{"compound": "Pt6 Sc1 Zr1", "space_group": "P4/mmm", "method": "r2SCAN", "ρλ product along the least favorable axis [×10⁻¹⁶ Ω m²]": 19.9}
{"compound": "Au1 Ga1 Nb1 Zn1", "space_group": "Pmmm", "method": "r2SCAN", "ρλ product along the least favorable axis [×10⁻¹⁶ Ω m²]": 20.8}
{"compound": "Al2 Ga1 Yb1 Zn1", "space_group": "I4mm", "method": "r2SCAN", "ρλ product along the least favorable axis [×10⁻¹⁶ Ω m²]": 42.9}
{"compound": "Hf1 P1 Rh5", "space_group": "P4/mmm", "method": "r2SCAN", "ρλ product along the least favorable axis [×10⁻¹⁶ Ω m²]": 12.7}
{"compound": "SrCaPd", "space_group": "Pnma", "method": "r2SCAN", "ρλ product along the least favorable axis [×10⁻¹⁶ Ω m²]": 36.4}
{"compound": "delta′-dititanium nitride", "method": "r2SCAN", "ρλ product along the least favorable axis [×10⁻¹⁶ Ω m²]": 24.5}
{"compound": "P3 Si1 Ti2", "space_group": "P-4m2", "method": "r2SCAN", "ρλ product along the least favorable axis [×10⁻¹⁶ Ω m²]": 94.4}
{"compound": "Sr2Pd7", "space_group": "R-3m", "method": "r2SCAN", "ρλ product along the least favorable axis [×10⁻¹⁶ Ω m²]": 19.7, "spin polarisation of the current [%]": -7}
{"compound": "Ag2 Ge4 Hf1 Zr1", "space_group": "P4mm", "method": "r2SCAN", "ρλ product along the least favorable axis [×10⁻¹⁶ Ω m²]": 22.0}
{"compound": "Ag9Al2Sn", "space_group": "P4/mmm", "method": "r2SCAN", "ρλ product along the least favorable axis [×10⁻¹⁶ Ω m²]": 12.3}
{"compound": "Rh3 Sb1 Te1", "space_group": "Pmc21", "method": "r2SCAN", "ρλ product along the least favorable axis [×10⁻¹⁶ Ω m²]": 44.1}
{"compound": "LaYAu2Bi4", "space_group": "P4mm", "method": "r2SCAN+rVV10", "ρλ product along the least favorable axis [×10⁻¹⁶ Ω m²]": 35.1}
{"compound": "Al4 Au2 Pd3", "space_group": "C2/m", "method": "r2SCAN", "ρλ product along the least favorable axis [×10⁻¹⁶ Ω m²]": 15.1}
{"compound": "Au1 Ge2 Ir1 La1", "space_group": "P4/nmm", "method": "r2SCAN", "ρλ product along the least favorable axis [×10⁻¹⁶ Ω m²]": 21.4}
{"compound": "CaAg2Sn", "space_group": "Pmmn", "method": "r2SCAN", "ρλ product along the least favorable axis [×10⁻¹⁶ Ω m²]": 43.6}
{"compound": "Mn1 Nb2 Pt3", "space_group": "Cmmm", "method": "r2SCAN", "ρλ product along the least favorable axis [×10⁻¹⁶ Ω m²]": 24.7}
{"compound": "La7 Pt3", "space_group": "P63mc", "method": "r2SCAN", "ρλ product along the least favorable axis [×10⁻¹⁶ Ω m²]": 40.0}
{"compound": "Ba1 Pt2 Si2", "space_group": "C2/m", "method": "r2SCAN", "ρλ product along the least favorable axis [×10⁻¹⁶ Ω m²]": 28.4}
{"compound": "Au14 Pd1 Sb1", "space_group": "Amm2", "method": "r2SCAN", "ρλ product along the least favorable axis [×10⁻¹⁶ Ω m²]": 16.3}
{"compound": "UPdSi", "space_group": "Pnma", "method": "r2SCAN", "ρλ product along the least favorable axis [×10⁻¹⁶ Ω m²]": 71.4}
{"compound": "Ge2 Ir1 Rh1 Y1", "space_group": "P4/nmm", "method": "r2SCAN", "ρλ product along the least favorable axis [×10⁻¹⁶ Ω m²]": 25.5}
{"compound": "Zr4ZnGeC2", "space_group": "P-6m2", "method": "r2SCAN", "ρλ product along the least favorable axis [×10⁻¹⁶ Ω m²]": 90.8}
{"compound": "As3 Pd2 Sr3", "space_group": "Cmcm", "method": "r2SCAN+rVV10", "ρλ product along the least favorable axis [×10⁻¹⁶ Ω m²]": 106}
{"compound": "Co2 La3 Y2", "space_group": "C2/m", "method": "r2SCAN", "ρλ product along the least favorable axis [×10⁻¹⁶ Ω m²]": 38.7}
{"compound": "Ag1 Ga1 La3", "space_group": "Cmcm", "method": "r2SCAN", "ρλ product along the least favorable axis [×10⁻¹⁶ Ω m²]": 48.2, "spin polarisation of the current [%]": -7}
{"compound": "Ba2 Bi1 Sb1", "space_group": "Amm2", "method": "r2SCAN+rVV10", "ρλ product along the least favorable axis [×10⁻¹⁶ Ω m²]": 234}
{"compound": "Bi1 Co1 La4 Sb1", "space_group": "Cmcm", "method": "r2SCAN+rVV10", "ρλ product along the least favorable axis [×10⁻¹⁶ Ω m²]": 32.2}
{"compound": "Br1 Hg4 In1", "space_group": "P-1", "method": "r2SCAN", "ρλ product along the least favorable axis [×10⁻¹⁶ Ω m²]": 190}
{"compound": "Ca13 Mg2", "space_group": "P-1", "method": "r2SCAN", "ρλ product along the least favorable axis [×10⁻¹⁶ Ω m²]": 23.2}
{"compound": "Cr3 Fe1", "space_group": "P2/m", "method": "r2SCAN", "ρλ product along the least favorable axis [×10⁻¹⁶ Ω m²]": 138}
{"compound": "Au1 Ga3 Sc4", "space_group": "Pmm2", "method": "r2SCAN", "ρλ product along the least favorable axis [×10⁻¹⁶ Ω m²]": 46.9, "spin polarisation of the current [%]": 6}
{"compound": "Zn12InAl6", "space_group": "R-3m", "method": "r2SCAN", "ρλ product along the least favorable axis [×10⁻¹⁶ Ω m²]": 14.2}